formula & symmetry & functional & result \\
\hline
Cu$_3$Al$_2$NiO$_6$ & C2/m & DFT-r2SCAN & average distance from Ni to its 6 nearest neighbors 2.004 Å; average distance from Al to its 6 nearest neighbors 1.903 Å \\
NiPtGeO$_6$ & Cm & r2SCAN+rVV10 & average distance from Ni to its 6 nearest neighbors 1.886 Å; average distance from Pt to its 6 nearest neighbors 2.004 Å \\